First-principles data

| compound | space group | system | theory | frequency below which phonons contribute 50% of κL [cm⁻¹] | frequency below which phonons contribute 90% of κL [cm⁻¹] |
|---|---|---|---|---|---|
| trigonal CrF₆InV | P312 | at a temperature of 300 K | r2SCAN+U | 105 | 273 |
| NaSrRhH6 | F-43m | at 300 K | r²SCAN | 59 | 108 |
| double perovskite neodymium magnesium titanate | - | at a temperature of 600 K | r²SCAN | 57 | 218 |
| Li2PdO2 | Immm | at 300 K | r²SCAN | 91 | 221 |
| rhombohedral ordered Sr₀.₅Ca₀.₅Y₂S₄ | R3m | at a temperature of 300 K | r2SCAN+rVV10 | 39 | 111 |
| rhombohedral KS₂Sc | R-3m | at a temperature of 300 K | r²SCAN | 96 | 226 |
| triclinic Ba₂Cu₂F₁₂Ni | P-1 | at a temperature of 600 K | r2SCAN+U | 43 | 207 |
| rhombohedral Co₂InO₆Sn | R3 | at a temperature of 300 K | r2SCAN+U | 64 | 129 |
| InRhF6 | C2/m | at 300 K | r2SCAN+rVV10 | 70 | 215 |
| orthorhombic BCrO₄Sn | Pnma | at a temperature of 300 K | r2SCAN+U | 53 | 145 |
| rhombohedral CrF₆In | R-3 | at a temperature of 600 K | r2SCAN+U | 55 | 167 |
| Pt7Cu | Fm-3m | at 300 K | r²SCAN | 67 | 141 |